compound  space group  case  functional  remark  result
GaPSe<sub>4</sub>  P-42c  Sb substituting for Se, 1 out of 32  TM  -  total magnetization of the cell 1 μ_B; largest atomic spin magnetic moment 0.144 μ_B
TiBiSe<sub>2</sub>  P-6m2  neutral Bi vacancy, 36-atom host supercell  r²SCAN  doubtful  total magnetization of the cell 6.732 μ_B
LuVO<sub>4</sub>  Cmcm  Ti substituting for vanadium, 1 out of 6  r²SCAN  -  total magnetization of the cell 1 μ_B; largest atomic spin magnetic moment 0.277 μ_B
theta-Al<sub>2</sub>O<sub>3</sub>  -  Mo substituting for Al (6-fold site), 1 out of 12  r2SCAN+rVV10  -  total magnetization of the cell 3 μ_B
ZnCr<sub>2</sub>SnO<sub>6</sub>  R3  N substituting for O (site 2 of 2), 1 out of 24  N12  -  total magnetization of the cell 23 μ_B; largest atomic spin magnetic moment 2.781 μ_B
LaCuO3  Ama2  Zr substituting for La, 1 in 8  optB86b-vdW  -  total magnetization of the cell 0.996 μ_B; largest atomic spin magnetic moment 0.172 μ_B
Cu<sub>2</sub>ZnI<sub>4</sub>  I-42m  Cd substituting for Cu, 1 out of 10  PBEsol+SOC  doubtful: the moment doesn't fit the electron count, so bands are partly filled on this k-mesh  total magnetization of the cell 0.741 μ_B; largest atomic spin magnetic moment 0.201 μ_B; maximum absolute site-resolved orbital moment m<sub>orb</sub> 0.002 μ_B
Ba<sub>4</sub>IrO<sub>6</sub>  R-3c  In substituting for Ir, 1 out of 4  PBEsol  -  total magnetization of the cell 4 μ_B; largest atomic spin magnetic moment 0.631 μ_B